Calculated properties

Rb3CrH6 in Fm-3m, #225, (110) facet, film thickness 6.2 Å
functional: HSE06
z_max − z_min of the slab's atomic positions: 4.727 Å
minimum distance between any two atoms: 1.721 Å

Zn5S2Te3 in I-4m2, (100) surface, 6.2 Å film
functional: HSE06
remark: doubtful: the cells may differ in a second way, such as a distortion that only some of them made, so their differences needn't come from the stated change
z_max − z_min of the slab's atomic positions: 4.712 Å

Ba2TeH2 in I4/mmm, #139, (101) facet, film thickness 12.4 Å
functional: HSE06
z_max − z_min of the slab's atomic positions: 10.88 Å
minimum distance between any two atoms: 2.501 Å

Cs3IrH6 in Fm-3m, #225, (110) facet, film thickness 9.5 Å
functional: HSE06
z_max − z_min of the slab's atomic positions: 8.636 Å
minimum distance between any two atoms: 1.662 Å

ScCoH3 in Cmcm, #63, (100) facet, film thickness 6.9 Å
functional: PBEsol
z_max − z_min of the slab's atomic positions: 5.674 Å
minimum distance between any two atoms: 1.548 Å

Mg5NiZn4 in P4/mmm, #123, (110) facet, film thickness 6.7 Å
functional: r²SCAN
remark: doubtful: the cells may differ in a second way, such as a distortion that only some of them made, so their differences needn't come from the stated change
z_max − z_min of the slab's atomic positions: 4.786 Å
minimum distance between any two atoms: 2.502 Å

ordered GeSe0.25Te0.75 in P2/c, #13, (110) facet, film thickness 10.4 Å
functional: r²SCAN
z_max − z_min of the slab's atomic positions: 9.445 Å
minimum distance between any two atoms: 2.541 Å

PrAlH6 in R-3m, #166, (11-20) facet, film thickness 9.4 Å
functional: PBEsol
z_max − z_min of the slab's atomic positions: 8.619 Å
minimum distance between any two atoms: 1.707 Å

ordered LaIn0.25Ga0.75 in R-3m, #166, (11-20) facet, film thickness 5.3 Å
functional: r²SCAN
remark: doubtful: the cells may differ in a second way, such as a distortion that only some of them made, so their differences needn't come from the stated change
z_max − z_min of the slab's atomic positions: 3.246 Å

FrRb4H5 in Immm, #71, (100) facet, film thickness 8.5 Å
functional: HSE06
z_max − z_min of the slab's atomic positions: 6.637 Å
minimum distance between any two atoms: 2.776 Å

Na5H4F in C2/m, #12, (110) facet, film thickness 9.5 Å
functional: HSE06
z_max − z_min of the slab's atomic positions: 8.818 Å
minimum distance between any two atoms: 2.068 Å

CsH in P63/mmc, (10-10) surface, 11.2 Å film
functional: HSE06
z_max − z_min of the slab's atomic positions: 9.656 Å
minimum distance between any two atoms: 3.017 Å

Li2SrAsH in Cmcm, (100) surface, 4.2 Å film
functional: HSE06
z_max − z_min of the slab's atomic positions: 2.131 Å
minimum distance between any two atoms: 1.824 Å

BaAu3Si in R3m, #160, (11-20) facet, film thickness 10.1 Å
functional: r²SCAN
remark: doubtful: the cells may differ in a second way, such as a distortion that only some of them made, so their differences needn't come from the stated change
z_max − z_min of the slab's atomic positions: 9.978 Å
minimum distance between any two atoms: 2.372 Å

Rb2NiH4 in I4/mmm, #139, (100) facet, film thickness 5.9 Å
functional: HSE06
z_max − z_min of the slab's atomic positions: 4.561 Å
minimum distance between any two atoms: 1.514 Å

LiCaCoH6 in F-43m, #216, (110) facet, film thickness 9.4 Å
functional: HSE06
z_max − z_min of the slab's atomic positions: 9.122 Å
minimum distance between any two atoms: 1.510 Å

TlHF2 in I4/mcm, #140, (100) facet, film thickness 14.6 Å
functional: HSE06
z_max − z_min of the slab's atomic positions: 13.08 Å
minimum distance between any two atoms: 1.022 Å

SrHSBr in P63mc, (11-20) surface, 11.7 Å film
functional: r²SCAN
z_max − z_min of the slab's atomic positions: 9.755 Å
minimum distance between any two atoms: 1.343 Å

Cs3CoH6 in Fm-3m, #225, (110) facet, film thickness 12.4 Å
functional: HSE06
z_max − z_min of the slab's atomic positions: 11.31 Å
minimum distance between any two atoms: 1.537 Å

Fe3PtNi3 in I4mm, #107, (100) facet, film thickness 3.8 Å
functional: r²SCAN
remark: doubtful: the cell's symmetry or starting geometry may have kept it from a lower structure
z_max − z_min of the slab's atomic positions: 3.557 Å

SrNiH6 in R-3m, #166, (11-20) facet, film thickness 4.7 Å
functional: HSE06
z_max − z_min of the slab's atomic positions: 4.361 Å
minimum distance between any two atoms: 1.469 Å

SrAc2S2H4 in I4/mmm, #139, (100) facet, film thickness 4.2 Å
functional: HSE06
z_max − z_min of the slab's atomic positions: 4.349 Å
minimum distance between any two atoms: 2.346 Å

Ca2PdH4 in I4/mmm, #139, (100) facet, film thickness 5.3 Å
functional: r²SCAN
z_max − z_min of the slab's atomic positions: 4.361 Å
minimum distance between any two atoms: 1.643 Å

Sr2RuH6 in Fm-3m, #225, (110) facet, film thickness 10.6 Å
functional: HSE06
z_max − z_min of the slab's atomic positions: 10.16 Å
minimum distance between any two atoms: 1.712 Å